First-principles data

SiH₂F₂ on the (110) surface of tungsten
functional: detailed balance with unit sticking on RPBE//rev-vdW-DF2
remark: the same calculation in rev-vdW-DF2 missed its lab check on binding energies
log10 of the rate constant for desorption in s⁻¹ at 200 °C: -1.0
log10 of the rate constant for desorption in s⁻¹ at 300 °C: 2.0
log10 of the rate constant for desorption in s⁻¹ at 400 °C: 4.2

amorphous phase of Si₄O₅N₂, one Ar atom, diffusion bottleneck of a single cell, in an Si6N3O3 ring, centered 2.01 Å from the closest atom of the guest-free glass, closest contact d(Ar–O) = 2.62 Å
functional: r2SCAN on r2SCAN+rVV10 geometries
remark: not checked against measurements; a learned potential made the glass
gas permeation barrier, taken as the maximum insertion energy along the easiest path through the glass with respect to the free gas: 1.98 eV
percolation barrier for diffusion through the glass, measured from the deepest site: 2.03 eV

reaction AlH(acac)* → Al(acac)* + H* on Al-terminated θ-CuAl2(001), acac: acetylacetonate
functional: harmonic transition-state theory on RPBE//rev-vdW-DF2
remark: the surface itself rearranges
lg(k_fwd/s⁻¹) at 200 °C: 2.2
lg(k_fwd/s⁻¹) at 300 °C: 4.2
lg(k_fwd/s⁻¹) at 400 °C: 5.6
log10 of the reverse rate coefficient in s⁻¹ per surface site at 300 °C, for unit coverages of the reacting species: 10.0

ScSi(010) surface reaction cyclo[C(CH₃)(SiH₃)CHCHCHCH](ad) → cyclo[C(CH₃)(SiH₂)CHCHCHCH](ad) + H(ad) (Sc/Si-terminated, axis convention c < a < b)
functional: rev-vdW-DF2
remark: this method missed its lab check; the program warned about an electronic state; it probably has a faster way to split
energy barrier for the surface reaction from the adsorbed initial state: 0.32 eV
saddle-point energy with respect to the gaseous reactant: -1.78 eV

clean Ta(110), ordered monolayer of the thiol C4H10S (R-SH → RS* + ½ H2, R = butyl), 2-molecule cell, 3.72 molecules/nm²
functional: BEEF-vdW on rev-vdW-DF2 geometries
remark: not checked against measurements
energy change per molecule on reaction of the gas with the uncoated surface (negative if energy is released): -2.77 eV
work function Φ of the uncoated substrate: 5.01 eV

3C-SiC in F-43m, Sr on C's site, charge +4, no free-carrier scattering, 1e20 defects/cm³
functional: r2SCAN + T-matrix and Boltzmann transport
remark: this method missed its lab check on dopants that give free carriers; the defect's scattering is probably a little low; rough, as an atom is too loosely held to be harmonic
κL (300 K, defect IFC perturbation only): 190 W/(m·K)

Pt in place of one Mo atom in the top plane of the Mo(100) surface
functional: r2SCAN+rVV10 on rescaled rev-vdW-DF2 geometries
remark: the same calculation in rev-vdW-DF2 missed its lab check on pure metals
substitution energy E_sub (Pt on the Mo site, elemental solid reference states): -1.59 eV
segregation energy E_seg with respect to the same type of site at a depth of 4.6 Å (negative if this site is favoured): -1.76 eV

wurtzite ZnO, substitutional Bi on the Zn site, lowest-energy configuration for each charge state
functional: DD-r2SCAN
remark: not checked against measurements
min eig(Pij), elastic dipole tensor, q = +2, EF − E_VBM = 0 (positive for expansion): 13.9 eV
intermediate principal double-force moment of the defect (elastic dipole, positive = expansive), charge +2, Fermi level at the top of the valence band: 18.0 eV
maximum eigenvalue of the elastic dipole tensor Pij for q = +2 and EF = E_VBM (positive = expansive): 18.0 eV

TiO₂ in the rutile structure with Al on 1 of the Ti sites and F on 1 of the O sites in 8 formula units, most stable candidate in the search, (101) layer of P1 symmetry locked in plane to the SnO₂ lattice
functional: r2SCAN+rVV10
remark: not checked against measurements; for one orientation of the dopants
mean distance between aluminum and its coordinating neighbours: 1.920 Å
smallest nearest-neighbor distance around Al: 1.868 Å
effective number of nearest neighbors around Al: 5.7
maximum displacement d_max of Al from its ideal site: 0.02 Å
mean distance between titanium and its coordinating neighbours: 1.941 Å
smallest nearest-neighbor distance around Ti: 1.768 Å

MgF⁻ + Cl dissociation channel of electron attachment to an isolated MgFCl molecule
functional: r2SCAN-D4//ωB97X-D3(BJ)
remark: not checked against measurements
minimum energy thermochemically required for the reaction at 0 K: 3.46 eV

O vacancy in the vicinity of the a-InGaZnO₄/a-Al₂O₃ interface, a-InGaZnO₄ side, 1.6 Å from interface 2, local coordination 2 In + 2 Zn, Fermi level at the valence band maximum of a-InGaZnO₄, O₂ molecule reference
functional: DFT-r2SCAN
remark: one site in one model; includes a wider rearrangement of the stack; not checked against measurements
ΔHf (q = +1): 2.40 eV

a free-standing (101) film of 5 cation layers cut from tetragonal (P42/nmc) HfO2, indexed on a 3.6 × 3.6 × 5.2 Å cell, with 4 × (O replaced by NH) on each face per 45 Å² cell
functional: one-shot HSE06 on r2SCAN+rVV10 orbitals and geometries
remark: not checked against measurements
relative energy of the parent bulk polymorph, referenced to bulk monoclinic P21/c: 155.5 meV per cation

AlH₂(N(CH₃)₃) on the (0001) surface of ruthenium
functional: rev-vdW-DF2
net adsorbate charge (Bader partitioning of the electron density): 1.07 e
ΔΦ (after minus before adsorption) at one adsorbate per 1.02 nm²: -2.29 eV
highest unscaled harmonic adsorbate frequency ω_max: 3044 cm⁻¹

Co(acac)2 adsorbed on Si-terminated CoSi2(111) precovered with 4.0 Si per nm², 1.49 nm² cell, acac: acetylacetonate
functional: optB88-vdW//rev-vdW-DF2
remark: the same calculation in rev-vdW-DF2 missed its lab check on clean surfaces
energy of adsorption (negative = exothermic): -2.30 eV

the reaction Ru(CH2C(CH)CH2)* → Ru* + CH2C(CH)CH2* on Al-terminated RuAl(100)
functional: rev-vdW-DF2
remark: this method puts whole depositions too far uphill
surface reaction energy ΔE, each adsorbate in its own cell: 0.09 eV

CaZrO₃ crystallized in a perovskite lattice, coherent (001) layer, biaxial misfit strain um = 0%, single Pnma domain, pseudo-cubic axes ordered a ≤ b, strain-clamped response at 0 K
functional: DFT (LDA)
remark: not checked against measurements
isotropic average of the static dielectric tensor: 37.8
static εr perpendicular to the film surface: 28.3
static εr (E ∥ a): 27.6
static dielectric constant along b: 57.6
c-axis static κ: 28.2

a-InGaZnO (In:Ga:Zn = 4:2:3), 16 Ga atoms, defect-free, melt-quenched sample 2
functional: DFT-r2SCAN
remark: such values missed their lab check; a learned potential made the glass
⁷¹Ga C_Q magnitude averaged over all sites: 15.4 MHz
magnitude of the ⁷¹Ga quadrupole coupling constant C_Q averaged over the 12 atoms with 4 O nearest neighbors: 14.8 MHz
magnitude of the ⁷¹Ga quadrupole coupling constant C_Q averaged over the 4 atoms with 5 O nearest neighbors: 17.0 MHz

gas-phase dissociative ionization e⁻ + Pt(acac)2 → Pt(acac) + acac⁺ (rearranged) + 2 e⁻, acac: acetylacetonato
functional: ωB97M-V//ωB97X-D3(BJ)
remark: not checked against measurements
minimum energy thermochemically required for the reaction at 0 K: 13.02 eV

amorphous SiO2 with 4.1 OH per nm², reaction O-H* + HfCl4 → O-HfCl3* + HCl at a full inhibitor layer of butyl(dimethylamino)dimethylsilane (bound by SiMe2(nBu)(NMe2) + H* → SiC6H15* + C2H7N; 2.1 per nm²), less one molecule per cell,, 1.45 nm² cell
functional: r2SCAN+rVV10
remark: not checked against measurements; one patch of a glass that a learned potential made; the slab has a lower form
ETS − E(separated reactants): -0.35 eV
transition-state energy relative to the adsorbed state: 0.58 eV
TS energy on the inhibited surface relative to that on the uninhibited surface, each at its best site: 0.38 eV
ΔE_rxn (separated reactants → adsorbed products): -0.67 eV
ΔE, separated reactants → separated products: -0.32 eV

unimolecular decomposition of SbClBr₂(g) to SbBr₂(g) and Cl(g)
functional: ωB97M-V//ωB97X-D3(BJ)
remark: not checked against measurements
BDE(0 K): 3.27 eV

unsupported 8-cation-layer ZrO₂ (100) slab cleaved from the tetragonal P42/nmc phase, indexing cell 3.6 Å × 3.6 Å × 5.2 Å, HCl uptake of 3 per 37 Å² per side
functional: r2SCAN+rVV10
remark: not checked against measurements
E_surf (mean of both faces, relative to the crystal and free HCl at 0 K): -0.33 J/m^2
E − E_ref (ref.: bulk monoclinic P21/c with isolated HCl at 0 K): -34.8 meV per cation
relative energy of the parent bulk polymorph, referenced to bulk monoclinic P21/c: 60.9 meV per cation

low-density a-InGaZnO₄ model with ρ = 5.24 g·cm⁻³, Ga atom (bonded to 4 O at 1.81 to 1.99 Å), defect-free, melt-quenched sample 6
functional: DFT-r2SCAN
remark: such values missed their lab check; a learned potential made the glass
⁷¹Ga QCC (C_Q): 24.7 MHz
electric field gradient asymmetry parameter: 0.39

adsorbate-free Si₀.₅Ge₀.₅(100) with p(2×2) dimer buckling, reaction GeCl4 → GeCl3* + Cl*, cell footprint 1.22 nm²
functional: r2SCAN+rVV10
remark: one random arrangement of the alloy
Ge-Ge separation at the saddle point (bond formed in the reaction): 3.47 Å
Cl–Si separation at the saddle point for the bond that forms: 2.43 Å
Ge–Cl separation at the saddle point for the bond that breaks: 2.24 Å
lower bound on the imaginary frequency along the reaction coordinate at the transition state: 87 cm⁻¹
ΔZPE‡ relative to the separated reactants: 0.00 eV

TiO₂ in the rutile structure with Si occupying 1 of the Ti sites in 8 formula units, stress-free, space group C2/m, the ideal rutile cell's axes a ≤ b
functional: DFT-PBEsol
remark: the same calculation in r2SCAN+rVV10 missed its lab check; undoped rutile TiO2 comes out much too soft
frequency of the soft mode polarized along a: 79 cm⁻¹
soft-mode frequency along the b axis: 79 cm⁻¹
wavenumber of the soft transverse optical phonon polarised along c: 114 cm⁻¹
ratio of the soft-mode dielectric strength to the ionic permittivity along a: 0.13
soft-mode fraction of the ionic dielectric constant along b: 0.13
proportion of the ionic dielectric response along c arising from the soft phonon: 0.47